DFT results

V_O with added N near the a-SiO$_{2}$/a-InGaZnO$_{4}$ interface, z = 5.6 Å into amorphous SiO$_{2}$, with z = 0 at interface 1
functional: hybrid DFT (HSE06)
remark: one site in one model; a lower state of another sort isn't counted; not checked against measurements
binding energy (positive if bound) relative to a free N atom (charge +2 before and after): 0.64 eV
binding energy (positive if bound) relative to a free N atom (Fermi level at mid-gap of amorphous InGaZnO4): 0.64 eV
binding energy (positive if bound) relative to a free N atom (Fermi level at the CBM of amorphous InGaZnO4): 3.17 eV